First-principles data

## NaTlS (space group P3m1)
DFT-HSE06 results
remark: without LO-TO splitting
top optical phonon: 206 cm⁻¹

## TaTi4Al5 (space group P4/mmm)
r2SCAN+rVV10 results
calculated band gap: 0.00 eV

## CuAg2Al (space group I4/mmm), on the lattice of CuAg2In
DFT-PBEsol results
lowest optical phonon at the zone centre (negative if imaginary): 51.44 cm⁻¹

## ordered Sr0.5Ca0.5BiBS4 (space group Cm)
DFT-r2SCAN results
remark: doubtful: two programs disagree under PBEsol
density: 3.966 g/cm³
lattice constant a: 13.52 Å
lattice constant c: 8.582 Å
β of the conventional cell: 106.5 °
mean distance from Sr to its 9 nearest neighbours: 3.215 Å